Simulation summary

LiMnF3 (R3m) by r²SCAN+U → calculated VBM–CBM gap 4.32 eV
Li2Fe2OSe3 (Pc) by r2SCAN → crystallographic density Dx 4.03 g/cm3, energy relative to competing phases 17 meV per atom, cohesive energy per atom 3.92 eV per atom
MnKO₂ (I4̄2d) by PBE → volume per atom 15.7 Å^3/atom
Rb2KFeF5 (P-421m) by PBEsol → formation energy -2.44 eV per atom
CuK₄OF₄ (P4/nmm) by r2SCAN → volume per atom 17.2 Å^3/atom
Pt₂LaSi (Amm2) by r2SCAN → net magnetic moment μ 0.00 μ_B/atom
Co₂NaO₄ (P2₁/m) by PBEsol (remark: the magnetic order is undecided) → net magnetic moment μ 0.00 μ_B/atom
KLaVO4 (P4/nmm) by r²SCAN+rVV10 → volume per atom 14.4 Å^3/atom
Mo₂NbInS₆ (P6̄2m) by r²SCAN+rVV10 → net magnetic moment μ 0.00 μ_B/atom
KInBr3 (P-3) by r2SCAN → net magnetic moment μ 0.00 μ_B/atom
Co₄Hf₃Si₄ (Immm) by r2SCAN → calculated VBM–CBM gap 0.00 eV
GeSO₇Te (P3) by HSE06 → calculated smallest direct band-gap energy Eg,dir 5.32 eV
GaInSe₂ (Pm) by r²SCAN+rVV10 → crystallographic density Dx 5.29 g/cm3, energy relative to competing phases 14 meV per atom, cohesive energy per atom 3.42 eV per atom
CuBa₂SbO₆ (Fm3̄m) by HSE06 → HSE06 band gap 0.76 eV
tetragonal WSi₂ by r2SCAN → net magnetic moment μ 0.00 μ_B/atom
NpCrBa₂O₆ (P4/mmm) by PET-OMat, harmonic (on a structure that the potential relaxed and DFT didn't) → frequency of the softest zone-centre optic mode with a machine-learning interatomic potential (negative when imaginary) 84 cm^-1, maximum phonon frequency at Γ from a machine-learned interatomic potential (no NAC) 615 cm^-1, phonon ω_min over cell-doubling q (ML potential, < 0 if imaginary) -112 cm^-1, MLIP minimum phonon frequency ω_min (negative if imaginary, otherwise 0) -112 cm^-1, highest phonon frequency from a machine-learned interatomic potential 625 cm^-1